Computed values

compound; symmetry; case; theory; remark; enthalpy difference with respect to the P3121 structure [meV/atom]
stishovite (SiO2); P42/mnm; at 9 GPa; PBE+D3(BJ); doubtful: it includes the strain energy of another functional's geometry; -118.8
Se; Pmc21; under an applied pressure of 1.5 GPa; LDA; doubtful: it includes the strain energy of another functional's geometry; 63.20
AlSbO4; C2221; under an applied pressure of 1.5 GPa; WC; doubtful: it includes the strain energy of another functional's geometry; 24.02